HSE06+SOC predicts that electrons in Sr6TiO8 in Fm-3m has a Seebeck coefficient at 600 K (doping 1e+18 per cm³) of -558 μV/K, a Seebeck coefficient at 600 K (doping 1e+19 per cm³) of -364 μV/K, a Seebeck coefficient at 600 K (doping 1e+20 per cm³) of -204 μV/K and a Seebeck coefficient at 600 K (doping 1e+21 per cm³) of -129 μV/K.
DFT-r2SCAN gives RhBi on InAlAs2(001) an interface energy of 0.58 J/m².
DFT-HSE06 predicts that Cs<sub>2</sub>NaPa<sub>3</sub>S<sub>8</sub> in R3m, rhombohedral has a sizes of the largest moments within atomic spheres (Pa) of 0.89 μB.
r2SCAN+SOC predicts that FePtCu<sub>2</sub> in Pmm2, orthorhombic has a magnetic anisotropy constant of 1.02 MJ/m³ and a magnetic anisotropy energy of 0.33 meV per magnetic atom.
DFT-r2SCAN gives IrZn<sub>6</sub> in Cmmm, orthorhombic a field gradient Vzz (Ir) of 15.1 ×10²¹ V/m², a field gradient's asymmetry (Ir) of 0.25, a quadrupole coupling size (Ir) of 298 MHz and a highest NQR line (Ir) of 151 MHz.
r2SCAN with hybrid band edges gives amorphous Ti<sub>x</sub>Si<sub>1−x</sub>O<sub>2</sub> (x = 0.9) deposited on 4H-SiC (remark: a learned potential made the glass; this method failed a lab check: barrier for electrons) an electron barrier of -0.137 eV.
DFT-r2SCAN gives V<sub>14</sub>MoRu in P4/mmm, tetragonal a universal anisotropy index of 0.97.
DFT-r2SCAN predicts that Cu on Al's site in amorphous HfAl2O5 (mean over sites) (remark: the same calculation in HSE06 failed its lab check; a learned potential made the glass) has a transition level above valence band (+1/0) of 0.14 eV, a transition level above valence band (0/-1) of 1.03 eV, a transition level above valence band (-1/-2) of 3.00 eV and a transition level above valence band (+1/-1) of 0.58 eV.
DFT-r2SCAN gives BaBiAsO6 in P312 a rms displacement at 298 K (O, c) of 0.102 Å and a rms displacement at 298 K (O, perpendicular to c) of 0.094 Å.
r2SCAN+rVV10 predicts that P63/mmc Tb(10-10) on I41md NbAs(001) (remark: the work of separation and contact potential missed their lab checks) has a work of separation of 2.32 J/m² and a contact potential of -1.04 eV.
HSE06+SOC predicts that holes in KCaF3 in Pnma (remark: The holes are so heavy that they may hop rather than move in bands, which the calculation assumes) has a highest power factor over relaxation time (300 K) of 13 ×10¹⁰ W/(m K² s), a highest power factor over relaxation time (600 K) of 14 ×10¹⁰ W/(m K² s) and a highest power factor over relaxation time (900 K) of 14 ×10¹⁰ W/(m K² s).
r2SCAN+SOC predicts that V<sub>6</sub>GaSb in Pm-3, cubic has a magnetic anisotropy constant of 0.013 MJ/m³ and a magnetic anisotropy energy of 0.0048 meV per magnetic atom.
r2SCAN+SOC predicts that manganese sulphate (MnSO<sub>4</sub>) in Pnma, orthorhombic has a magnetic anisotropy constant of 0.011 MJ/m³ and a magnetic anisotropy energy of 0.0050 meV per magnetic atom.
DFT-r2SCAN predicts that TiCrP in P-62m, hexagonal has a spin wave stiffness of 755 meV Å² and an exchange stiffness of 2.3 pJ/m.
r2SCAN+U+rVV10 gives Rb<sub>6</sub>Co<sub>3</sub>Cl<sub>14</sub> in P1, triclinic an electrons per atom (filled shells, Rb 4p) of 6.0, a band centre from the valence band top (filled shells, Rb 4p) of -8.90 eV, an electrons per atom (filled shells, Co 3d) of 7.0, a band centre from the valence band top (filled shells, Co 3d) of -4.21 eV, an electrons per atom (filled shells, Cl 3p) of 5.6 and a band centre from the valence band top (filled shells, Cl 3p) of -1.78 eV.
r2SCAN+rVV10 predicts that Ba<sub>2</sub>P in Pnnm, orthorhombic has a nearest neighbours (Ba–P) of 3.19 Å.
r2SCAN+U gives a random alloy of Fe1.5Cr0.5O3 in R-3c a net spin moment of 0.00 μB/atom and a volume above Vegard's law of 0.0 %.
r2SCAN+SOC gives La2S3 in Pnma (remark: The undoped crystal's own electrons and holes change the coefficient by 10 μV/K or more up to 10¹⁸ per cm³ at 900 K, and the second set's often at heavier doping and lower temperature too. Those values hang on the gap, and on giving electrons and holes the same relaxation time. r2SCAN usually makes a gap too narrow. HSE06 gives these bands a gap of 1.68 eV) a undoped Seebeck coefficient (600 K) of -580 μV/K.
r2SCAN with HSE06 band edges predicts that Al on Ge's site in Er2Ge2O7 in P41212 (in the growth that favours it most) (remark: further charges may be stable) has a formation energy with Fermi level in mid gap of 0.71 eV.
DFT-r2SCAN gives BiTiSbO6 in P-31c (at 300 K) a median free path (heat carriers) of 2.6 nm and a median lifetime (heat carriers) of 1.8 ps.
r2SCAN+SOC gives TiCo<sub>6</sub>As<sub>4</sub> in P-6m2, hexagonal a magnetic anisotropy constant of -0.49 MJ/m³ and a magnetic anisotropy energy of -0.061 meV per magnetic atom.
DFT-r2SCAN predicts that Y<sub>3</sub>Co<sub>2</sub>Al<sub>5</sub> in P4/mbm, tetragonal (remark: The state that began with all its spins parallel has moments of quite other sizes, and lies 12 meV per spin above this order in r2SCAN, which is far less than in the model. So its spins don't follow the model, and none of these values can be relied on) has a Curie Weiss temperature of -80 K and a fastest magnon speed of 49 km/s.
r2SCAN+SOC gives VRu<sub>3</sub> in P6<sub>3</sub>/mmc, hexagonal a magnetic anisotropy constant of -0.12 MJ/m³ and a magnetic anisotropy energy of -0.042 meV per magnetic atom.
r2SCAN+rVV10 gives Ba<sub>2</sub>NiIrSi<sub>2</sub> in P-4m2, tetragonal a field gradient Vzz (Ir) of -4.05 ×10²¹ V/m², a field gradient's asymmetry (Ir) of 0.00, a quadrupole coupling size (Ir) of 79.9 MHz and a highest NQR line (Ir) of 40.0 MHz.